Formula  Space group  Case  Method  Remark  Result
ZnO in the flat-layer P6_3/mmc-type hexagonal structure (planarity imposed), 16.7% of cation sites occupied by Mg  -  epitaxially strained to the (0001) plane of the wurtzite phase at -2% biaxial strain, single Zn40Mg8O48 SQS  r2SCAN+rVV10  -  volume per cation site 22.26 Å³; c/a ratio 1.618; mean in-plane stress (positive if tensile) -22.0 GPa
an isolated pair of neutral Nb and Rh atoms  -  lowest electronic state found  scalar-relativistic r2SCAN  -  energy of the next electron configuration found above the lowest (1.6 Å apart) 0.22 eV; energy of the next electron configuration found above the lowest (1.8 Å apart) 0.40 eV; energy of the next electron configuration found above the lowest (2 Å apart) 0.50 eV
short-circuited Pt/PbTiO3/Pt heterostructure (tetragonal P4mm film, all layers (001)-oriented)  -  17 cation planes thick, ending in PbO, at -3% biaxial strain, fcc Pt strained to fit the film, abrupt single-domain model, planes counted from the interface that the polarization points away from  r2SCAN+rVV10  not checked against measurements  mean cation Bader charge in cation plane 13 1.43 e; mean cation Bader charge in cation plane 14 2.27 e; mean cation Bader charge in cation plane 15 1.43 e; mean cation Bader charge in cation plane 16 2.27 e; mean cation Bader charge in cation plane 17 1.10 e
gaseous Si(NMe2)3  -  name: tris(dimethylamido)silicon  ωB97X-D3(BJ)  -  Si-N distance (center to ligand) 1.730 Å; smallest N-Si-N angle 108 degrees; largest N-Si-N angle 110 degrees
MgCl2(10-14) surface  -  reaction Mg(PEt3)* + 2 Cl* → Mg vacancy + MgCl2(PEt3)(g) at a top Mg atom (originally bonded to 5 Cl), surface unit cell of 1.56 nm²  RPBE//r2SCAN+rVV10  not checked against measurements  desorption energy of the etch product 1.37 eV
isolated S⁰–Pt⁰ atom pair  -  lowest of the calculated electronic states  scalar-relativistic r2SCAN  -  highest occupied orbital energy (1.3 Å apart) -5.43 eV; highest occupied orbital energy (1.4 Å apart) -5.43 eV; highest occupied orbital energy (1.5 Å apart) -5.52 eV; highest occupied orbital energy (1.6 Å apart) -5.67 eV; highest occupied orbital energy (1.8 Å apart) -6.03 eV; highest occupied orbital energy (2 Å apart) -6.37 eV
N on O's site in amorphous InGaZnO4 of low density (5.53 g/cm³)  -  at an O site originally bonded to Zn at 1.98 Å, In at 2.15 Å, In at 2.40 Å, In at 2.40 Å  HSE06 (relaxed in HSE06)  a learned potential made the glass; not checked against measurements, and a related check on crystals missed; one site in one model  transition level below conduction band (+1/0) 0.08 eV; transition level below conduction band (0/-1) 0.70 eV; transition level above valence band (+1/-1) 2.26 eV; transition level above valence band (+1/0) 2.57 eV; transition level above valence band (0/-1) 1.95 eV
F-43m GaAs with [Ge_Ga] = 1.4×10²¹ cm⁻³ (6.25% of Ga sites)  -  neutral dopants in a periodic supercell, undoped r2SCAN lattice parameters, without SOC  TASK on r2SCAN geometries  not checked against measurements  energy of the conduction valley at L relative to the band edge (undoped host) 0.340 eV
non-symmetric 80° grain boundary on (5 1 2)_1/(1 -1 -10)_2 in Ru2Al3 of the Os2Al3 type  -  -  PBEsol  not checked against measurements  grain boundary energy 1.65 J/m²
CH2C(O)CC(C)O* → CHC(O)CC(C)O* + H* on Mo(321)  -  -  RPBE//rev-vdW-DF2  -  activation barrier from the adsorbed reactant 0.40 eV
CF3C(O)CC(CF3)O_ads on iridium (211)  -  -  rev-vdW-DF2  -  shortest bond from adsorbate O to surface Ir 2.02 Å; shortest bond from adsorbate C to surface Ir 2.00 Å; longest O-C bond length within the adsorbate 1.29 Å; longest C-C bond length within the adsorbate 1.54 Å; longest C-F bond length within the adsorbate 1.36 Å
amorphous indium gallium zinc oxide with an atomic ratio of In:Ga:Zn = 3:1:2  -  O atom (bonded to 2 In and 2 Zn; 3.02 Å from the defect) at an O vacancy holding one H (charge +1; as H on metal; the missing O was bonded to 3 In and 1 Zn; nearest metals Zn at 1.7 Å, In at 2.2 Å, In at 2.5 Å, In at 2.6 Å and In at 3.4 Å)  LAK on r2SCAN geometries  such values missed their lab check; a learned potential made the glass; includes a lasting rearrangement of the glass  quadrupole coupling C_Q of ¹⁷O 2.99 MHz
cleavage of the Pt(CO)–CO bond in gas-phase Pt(CO)2  -  -  B2GP-PLYP-D3(BJ)//ωB97X-D3(BJ)  not checked against measurements  bond dissociation energy at 0 K 2.14 eV
splitting of Al(CH3)3Cl* into co-products Al(CH3)2Cl* and CH3* on the (111) face of rhodium  -  -  harmonic transition-state theory on rev-vdW-DF2  this method missed its lab check on barriers; an earlier saddle may be higher  log10 of the backward rate constant in s⁻¹ (300 °C, per site at unit coverages) 1.8
a free-standing (101) film of 3 cation layers cut from polar orthorhombic (Pca21) Hf0.5Zr0.5O2  -  polar axis c, Hf and Zr in alternate planes, bare, faces named by its polarization as cut  HSE06 on r2SCAN+rVV10 geometries  not checked against measurements; the film left that phase as it relaxed, and what it became depends on the search  excess energy per surface area (mean of both faces, relative to the crystal) 1.503 J/m²; energy relative to the bulk monoclinic (P21/c) phase 1217.0 meV per cation; vacuum level at the polarization's positive face minus that at its negative face 0.08 eV
Hf(NEtMe)4 adsorbed on Si0.5Ge0.5(100)-(2×1), with one H on each dimer atom  -  molecularly adsorbed at 0.41 per nm²  rev-vdW-DF2//r2SCAN+rVV10  not checked against measurements; one random arrangement of the alloy  adsorption energy (negative if bound) -0.68 eV
perovskite SrTiO3 with 2 La for Sr and 2 Ga for Ti in 8 formula units  -  one quasi-random cell, stress-free, space group Amm2, pseudocubic axes a ≤ b ≤ c, single domain at 0 K and fixed strain  r2SCAN+rVV10 with PBEsol's Born charges and ε∞  this method missed its lab check; a very soft mode makes the permittivity uncertain along one axis; functionals disagree over twofold along one direction; functionals disagree on whether it's polar; the cell is polar, so this may be a frozen ferroelectric's response; its symmetry isn't settled; omits the quantum motion that keeps real SrTiO3 non-polar  lowest principal static permittivity 134; middle principal static permittivity 217; highest principal static permittivity 3170
[CH3][N]1[SiH]2[N]([CH3])[C]12[CH3] adsorbed on Co(0001)  -  -  optB88-vdW//rev-vdW-DF2  the same calculation in rev-vdW-DF2 missed its lab check on binding energies; some starts fell apart, so it may be short-lived  harmonic free energy of adsorption at 10 Pa (200 °C) -1.98 eV; harmonic free energy of adsorption at 10 Pa (300 °C) -1.71 eV; harmonic free energy of adsorption at 10 Pa (400 °C) -1.44 eV
amorphous hydrogenated silicon carbide (a-SiC:H) containing 42 at.% hydrogen (Si40C44H60 model)  -  reaction Si-H + NH3 → Si-NH2 + H2 of one molecule with one Si-H bond, local environment of one 1.5 Å bond selected for low product-state energy: target Si linked to 1 H and 3 C, outgoing H to 1 Si  PBE0-D3(BJ) on r2SCAN+rVV10 geometries  not checked against measurements; the glass is a bond-switching model; other bonds change too  energy of the molecule beside the bond before it reacts (relative to the free gas and the empty glass) 0.57 eV
clean Si-Co-Si trilayer-terminated CoSi2(111)  -  surface Si atom (bonded to H, 3 Co and 2 Si, and to Ge of the adsorbate; 0.1 Å below the adsorbate-free surface's top heavy atom) beside reacted GeH4 (split into GeH2 (on Co and Si) and 2 × H (on Si)), at a coverage of 0.91/nm²  r2SCAN on r2SCAN+rVV10 geometries  other products may be lower  Bader charge of Si (ground state) 0.89 e; Bader charge of Si (with the core hole, counting its charge) -0.15 e
the reaction Ru(CH2CHCHCH2)(CO)3(g) + 3/4 CH3CH(CH3)OH(g) → Ru(s) + 3/4 CH3C(CH2)OH(g) + 1/4 CH2CHCHCH2(g) + 3 CH2CO(g)  -  -  optB88-vdW//rev-vdW-DF2  this method missed its lab check, putting depositions too far uphill  electronic reaction energy 3.49 eV; reaction free energy with each gas at 1 bar (200 °C) 1.46 eV; reaction free energy with each gas at 1 bar (300 °C) 1.09 eV; reaction free energy with each gas at 1 bar (400 °C) 0.73 eV
gaseous PbH2  -  name: lead dihydride  ωB97X-D3(BJ)  -  harmonic wavenumber (mode 1 of 3 in ascending order) 758 cm-1; harmonic wavenumber (mode 2 of 3 in ascending order) 1672 cm-1; harmonic wavenumber (mode 3 of 3 in ascending order) 1673 cm-1
gas-phase reaction BiH2(NEt2) → BiH2 + NEt2  -  -  a collision-limit estimate on r2SCAN-D4//PBE0-D3(BJ)  not checked against measurements  log10 of an upper bound on the high-pressure rate constant in s⁻¹ (200 °C) 3.6; log10 of an upper bound on the high-pressure rate constant in s⁻¹ (300 °C) 6.1; log10 of an upper bound on the high-pressure rate constant in s⁻¹ (400 °C) 7.9
Sr2Pt2In  C2/c  crystal structure from r²SCAN, cell edges b, c, a in order of increasing length  r2SCAN + Boltzmann transport with a constant mean free path  this method missed its lab check; a component's sign depends on the scattering that is assumed; the bands' parts of the mean Hall coefficient nearly cancel, so unequal scattering could change even its sign  ordinary weak-field Hall coefficient at 295 K (negative if electron-like) (averaged over directions) -1.95 ×10⁻¹⁰ m³/C
monoclinic hafnium dioxide  -  Mg-on-Hf substitution neighboring the H interstitial, charge 0, spin 1/2, about C1 symmetry, nucleus: Hf with 7 O at 2.06 to 2.17 Å, 2.06 Å from the atom with the most spin  HSE06  this charge is never the stable one  net spin on the atom (in its Voronoi cell) -0.017 electrons; net s spin on the atom (in its PAW sphere) -0.001 electrons; net p spin on the atom (in its PAW sphere) -0.001 electrons; net d spin on the atom (in its PAW sphere) -0.017 electrons
(0001) surface of β-Si3N4 with 6.0 OH and 6.0 NH groups per square nanometre  -  reaction C3H9Si* + H2O → C3H10OSi + H* at a full inhibitor layer of (dimethylamino)trimethylsilane (bound by SiMe3(NMe2) + H* → SiC3H9* + C2H7N; 2.0 per nm²), 1.50 nm² periodic slab, gas held at 10 Pa  transition-state theory on rev-vdW-DF2//r2SCAN+rVV10  r2SCAN+rVV10 missed its lab check on layers' densities and losses; the slab has a lower form  Arrhenius activation energy of the reaction from the adsorbed state (250 °C) 1.36 eV; log10 of the rate constant of the reaction from the adsorbed state in s⁻¹ (250 °C) -1.4; log10 of the reverse rate constant in s⁻¹ (250 °C) -1.2; Arrhenius activation energy of desorption of the gaseous product (250 °C) 0.70 eV; log10 of the rate constant of desorption of the gaseous product in s⁻¹ (250 °C) 10.6; log10 of the reaction probability per collision (250 °C) -15.2
freestanding (-111)-oriented monoclinic HfO2 (P21/c) thin film with a thickness of 6 cation layers  -  bare, doped with 1 Al for Hf and 1 interstitial H per 44 Å² cell, dopants in the second cation layer  r2SCAN+rVV10  not checked against measurements  solution energy (taking up corundum and H2O and giving off monoclinic HfO2) 0.849 eV per Al; change on doping in the vacuum-level step (face near the dopants minus far face) 0.16 eV
gaseous SnF2  -  -  PBE0-D3(BJ)  -  dipole moment 3.70 D; HOMO energy -8.75 eV; theoretical HOMO-LUMO gap 5.92 eV; zero-point energy 8.3 kJ/mol; standard entropy at 298 K 282 J/(mol K); harmonic wavenumber of the strongest infrared band 585 cm-1
gallium(III) nitride  -  F-on-N substitution, most stable geometry for each charge state  DD-r2SCAN  not checked against measurements  transition level above valence band (+2/0) 2.94 eV; pressure coefficient of the transition level's height above the valence band (+2/0) -3 meV/GPa; pressure coefficient of the transition level's depth below the conduction band (+2/0) 40 meV/GPa
gas-phase reaction HfCl4 + Si(NH2)4 → Hf(NH2)Cl3 + SiCl(NH2)3  -  second reactant: a molecular model of an amino group; surface modeled: silicon nitride  transition-state theory with Eckart tunneling on ωB97M-V//ωB97X-D3(BJ)  not checked against measurements; the pair has a much lower bound form, so the molecule may stay on the site instead; another of the model's groups binds in the highest saddle, which may lie too low; overstated, as the saddle lies below the reactants; the pair may be trapped as a complex  log10 of the rate constant in cm³ molecule⁻¹ s⁻¹ (100 °C, high-pressure limit) -12.8; log10 of the rate constant in cm³ molecule⁻¹ s⁻¹ (200 °C, high-pressure limit) -13.5; log10 of the rate constant in cm³ molecule⁻¹ s⁻¹ (300 °C, high-pressure limit) -13.9; log10 of the rate constant in cm³ molecule⁻¹ s⁻¹ (400 °C, high-pressure limit) -14.2
gas-phase dissociative electron attachment e⁻ + VCl3(NHMe) → VCl2(NHMe)⁻ + Cl  -  -  B2GP-PLYP-D3(BJ)//ωB97X-D3(BJ)  not checked against measurements; spin-contaminated  thermochemical threshold energy at 0 K 1.17 eV
non-crystalline Ga-Zn oxide of metal composition Ga:Zn = 2:1  -  Ga atom (bonded to 4 O at 1.83 to 1.91 Å), pristine, quenched model 1  LAK on r2SCAN geometries  such values missed their lab check; a learned potential made the glass  quadrupole coupling C_Q of ⁷¹Ga -9.6 MHz